PBEsol run on Mg₂N₂Zr in P3̄m1, #164, uniaxial strain ∥ [0001]: -3% finished: calculated band gap = 0.00 eV
HSE06+BSE run on FrNa₂O₄Ta in I4̄2m, #121 finished: binding energy of the lowest zero-momentum exciton = 0.838 eV, n_BSE(589 nm) = 1.804
PBEsol run on Al₂NP in Cm, #8 finished: Debye temperature from elastic constants = 661.1 K
r2SCAN run on CuV₃ in Cmmm, #65 finished: density of states within about 0.2 eV of the Fermi energy = 0.890 states/eV per atom, mean carrier speed at the Fermi energy = 3.384 10⁵ m/s, Hill-averaged shear modulus G_H = 59.84 GPa, E_Hill = 162.0 GPa, Voigt-Reuss-Hill Poisson ratio ν_VRH = 0.353, polycrystalline longitudinal sound velocity = 6.138 km/s